DFT results

| Formula | Space group | Functional | Calculated VBM–CBM gap [eV] |
|---|---|---|---|
| monoclinic Mg₃Ag₂Ga₉ | C2/m | HSE12 | 0.00 |
| rhombohedral GaAl₃BAs₅ | R3m | r2SCAN+D4 | 0.48 |